Simulation summary

At the GW (G0W0@r²SCAN) level, CdSiN2 in I-42d shows a calculated E_g^dir of 3.84 eV, a Z factor at the valence band edge of 0.78, a quasiparticle renormalization factor Z at the CBM of 0.82, a calculated E_g^SOC of 3.27 eV and a calculated spin-orbit-corrected direct band-gap energy of 3.84 eV.